According to HSE, Sr₃Y₄O₉ in #146 has a mass density of 4.932 g/cm³, a mean nearest-neighbor separation of 2.265 Å, a unit cell dimension a of 5.939 Å, a unit-cell edge length c of 25.21 Å and a ⟨dNN⟩ (Y site, 6-fold coordination) of 2.283 Å.